formula; symmetry; method; mean bond length between the Ni site and its 14 nearest neighbours [Å]
Ni7Ga3; C2/m; DFT (PBEsol); 2.635